Simulation summary

LaTaO4 (C2/m); HSE06 hybrid DFT; calculated E_gap 5.2 eV